Computed values

crystal, space group, method, ΔE_coh (AFQMC − DFT) [eV atom⁻¹]
K3SbS4, I-43m, AFQMC on cohesion (against r²SCAN), 0.07
powellite (CaMoO₄), -, AFQMC on cohesion (against r²SCAN), -0.05
stannite Cu2ZnSiTe4, I-42m, AFQMC on cohesion (against r²SCAN+rVV10), -0.19
Ga3SiCN3, Pm, AFQMC on cohesion (against r²SCAN), 0.10
Na2CuAs, Cmcm, AFQMC on cohesion (against r²SCAN+rVV10), -0.14
Zn₂OSe, I-42d, AFQMC on cohesion (against r²SCAN), 0.01
ZnIn₂SnN₄, I-42m, AFQMC on cohesion (against r²SCAN), 0.10
CsSbO2, C2/c, AFQMC on cohesion (against r²SCAN), 0.04